Computed values

At the r2SCAN+rVV10 level, RhPS(010) surface (space group Pca2_1) shows a surface energy of 1.2 J/m2.
According to r2SCAN+rVV10, PtSnS4 (space group P-3m1) has a magnetic moment of 0.0 μB/atom.
According to strained cells' levels (r2SCAN, without spin-orbit coupling), Ge4Se3S (space group R3m) (temperature: 600, bands: hse06, carriers: holes, doping: 19) has a holes' deformation potential of 5.0 eV.
According to r2SCAN+rVV10, γ-Li3PS4 has a volume of 19 Å³/atom.
According to r²SCAN, LiCuS (space group F-43m) has a magnetic moment of 0.0 μB/atom.
At the HSE06 with spin-orbit coupling level, Hg3W8Se16 (space group P-3m1) shows an excess of the least direct gap over the band gap by HSE06 with spin-orbit coupling of 0.00 eV and a narrowing of HSE06's band gap by spin-orbit coupling of 0.12 eV.
At the GGA-PBEsol level, LiWN2 (space group P6_3/mmc) shows a bulk modulus of 177 GPa.
At the r²SCAN level, Pt2Au4Ga (space group P4/mmm) shows a volume of 16 Å³/atom.